Computed values

[DFT-r2SCAN] KSr2P (No. 166): bulk elastic modulus = 12 GPa
[DFT-r2SCAN] TiNbS3 (No. 148): net spin moment = 0.00 Bohr magnetons per atom